{"compound": "KCO2(NO3)", "space_group": "P1", "method": "HSE06", "calculated minimum direct band gap [eV]": 5.58}
{"compound": "Ba4Cl2O3", "space_group": "P-62m, #189", "method": "HSE06", "calculated minimum direct band gap [eV]": 2.91}